First-principles data

| Compound | Space group | Theory | Bulk modulus [GPa] |
|---|---|---|---|
| (NOF2)(BF4) | C2, No. 5 | r²SCAN+rVV10 | 19 |
| Cs2HfO3 | Cmce, No. 64 | r2SCAN | 27 |
| HfTa3Ge4As3Se | P4mm | r2SCAN | 145 |
| Nd2Zn6PbGe2 | Amm2, No. 38 | r2SCAN | 78 |
| CoMoTe4 | R3m, No. 160 | r²SCAN+rVV10 | 48 |
| Li3Ti4PdPt3In3Sn | R3m, No. 160 | r²SCAN+rVV10 | 134 |
| Sr3BN3 | P4/mmm, No. 123 | r2SCAN | 72 |
| V3Co2PN | P4/mmm, No. 123 | r2SCAN | 207 |
| ScZrP2 | P4/mmm, No. 123 | r2SCAN | 123 |
| Li2La2Pr4Ga | I4/mmm | r2SCAN | 27 |
| A15 W3Si | - | r2SCAN | 298 |
| LiHoMgWN4 | I-4, No. 82 | r2SCAN | 93 |